Simulation summary

Task: estimate the DFT-HSE06 result for N2 O6 Sr1 (space group Pa-3).
Answer: theoretical VBM–CBM gap 5.87 eV

Q: What does DFT-r2SCAN give for BaAgAuSb2 (space group P4/nmm)?
A: The theoretical VBM–CBM gap is 0.00 eV.